First-principles data

Task: estimate the transition-state theory on rev-vdW-DF2//r2SCAN+rVV10 result for HfCl4 adsorbed on a full inhibitor layer of butanethiol (bound by BuSH + OH* → C4H9S* + H2O; 5.2 per nm²), less one molecule per cell, on amorphous InGaZnO4 film surface with an areal OH density of 6.9/nm² (1.16 nm² cell) (remark: not checked against measurements; one patch of a glass that a learned potential made; the slab has a lower form; with estimated vibrations).
Answer: activation energy for molecular desorption from the Arrhenius equation at 250 °C 0.65 eV, lg(k_des/s⁻¹), molecular desorption, T = 150 °C 11.3 and lg(k_des/s⁻¹), molecular desorption, T = 250 °C 12.8

Q: What does HSE06-D3(BJ)//r2SCAN+rVV10 with a CCSD(T) cluster correction give for the etch step (*O)3Si(OH) + HCl(g) → (*O)2SiCl(OH) + *OH (HCl breaking the Si-O back bond) on amorphous SiO2 surface with OSiMe3 and OH coverages of 2.1 and 2.1 nm⁻², respectively (at the Si that starts bonded to O at 1.61, O at 1.61, O at 1.62 and O at 1.65 Å, whose 1.65 Å bond breaks, 1.45 nm² cell) (remark: not checked against measurements; one patch of a glass that a learned potential made; one site of one small amorphous model; the reference surface relaxed to a lower form)?
A: The energy change on adsorption of the intact reactant (negative if bound) is -0.31 eV and the product energy relative to the separated reactants is 1.64 eV.